First-principles data

Compound & Space group & Case & Functional & Remark & Result \\
\hline
Fe4CoIr3 & Im-3m & - & r2SCAN & - & density 13.52 g/cm³; energy above competing phases 40 meV/atom; cohesive energy 5.76 eV/atom; states at Fermi level 0.80 per eV per atom \\
Au$_{2}$NbSbO$_{6}$ (110) surface & C2/m & - & r2SCAN & - & ionization energy 5.76 eV \\
Ga$_{2}$Se$_{2}$S & Cc & - & r2SCAN+rVV10 & - & volume 23.5 Å³/atom \\
HfMn$_{2}$C$_{2}$ & P-3m1 & - & r2SCAN & - & computed band gap 0.00 eV \\
CuMoO2 & R-3m & - & r2SCAN+U & - & shear modulus 29 GPa; Young's modulus 82 GPa \\
Na$_{2}$Li$_{4}$Ti$_{4}$Te$_{9}$ & P3m1 & - & r2SCAN & the magnetic order is undecided & net magnetic moment 0.22 μB/atom \\
NaAg(NO3)F & P212121 & - & HSE06 & - & computed least direct gap 4.12 eV \\
TlBiO4 & P21/c & - & r2SCAN, at 300 K with vibrations & - & volume at 300 K with vibrations by r2SCAN 14.36 Å³ per atom \\
Be17P7N3S2 & P321 & - & r2SCAN & - & volume 11.5 Å³/atom \\
NaYAu2As2 & Pnnm & (120) surface & r2SCAN+rVV10 & - & surface energy 0.88 J/m2 \\
Na3GaAs2 & Ibam & light: sun, lifetime: 1, gap: G0W0, bands: semilocal & AMSET (on r2SCAN's bands) & - & mobility of electrons in the cell 25.7 cm²/(V s); mobility of holes in the cell 7.2 cm²/(V s) \\
MnCoAs & P4/nmm & - & r2SCAN & - & shear modulus 57 GPa; Young's modulus 147 GPa \\
CeCoC & P2$_{1}$/c & - & r2SCAN & - & bulk modulus 105 GPa \\
Cu$_{2}$CSe$_{3}$ & P1 & - & r2SCAN+rVV10 & - & volume 19.0 Å³/atom \\
CuV$_{2}$O$_{6}$ (copper metavanadate) & C2 & - & r2SCAN+U & not an altermagnet & spin polarisation of a current along its best direction 0.00 %; largest altermagnetic splitting 0.00 eV; mean altermagnetic splitting 0.000 eV \\
NaNiO$_{2}$ (sodium nickelate) & P3$_{1}$21 & - & HSE06 & - & computed band gap 2.92 eV \\
NaSmUO$_{5}$ & P2$_{1}$/c & - & r2SCAN & - & formation energy -3.27 eV/atom \\
ThAlSi$_{2}$ & P-6m2 & - & r2SCAN & - & shear modulus 45 GPa; Young's modulus 115 GPa \\
LaPdSb & F-43m & type: ZrBeSi & the RPA on a second structure type (on r2SCAN's orbitals) & - & relative energy of the ZrBeSi-type form by the RPA -17 meV per atom \\
SbSe$_{3}$ & P1 & - & r2SCAN+rVV10 & - & density 5.38 g/cm³; energy above competing phases 40 meV/atom; cohesive energy 2.87 eV/atom \\
BaY$_{3}$Si$_{2}$ & Imm2 & - & r2SCAN & - & volume 33.6 Å³/atom \\
AgNbO$_{4}$ & C2 & - & r2SCAN & - & volume 14.3 Å³/atom \\
V2Rh5Ga2Al & R-3m & - & r2SCAN & - & formation energy -0.67 eV/atom \\
Zn5CN2 & P3 & - & r2SCAN+rVV10 & - & volume 12.5 Å³/atom \\